According to r2SCAN, a neutral platinum monovacancy (8-fold site) in tetragonal Al4NiPt3 (P4/mmm, No. 123) (32-atom host supercell, chemical potentials taken from the elemental phases) has an energy of formation of 1.35 eV.
At the r2SCAN level, Sc3CuAg2Se6 (P-31m) shows a Debye characteristic temperature from elastic data of 230.1 K.
According to r2SCAN, the (11-20) facet of hexagonal GaTi4GeN2 (P-6m2, No. 187) (7.5 Å thick layer) has a DOS within ~0.2 eV of E_F of 0.547 states/eV per atom.
According to HSE06, a neutral yttrium monovacancy (15-fold site) in orthorhombic Zn2AgY5 (Fmmm, No. 69) (32-atom host supercell, chemical potentials taken from the elemental phases) (remark: doubtful: it includes the strain energy of another functional's geometry) has an energy of formation of 2.24 eV.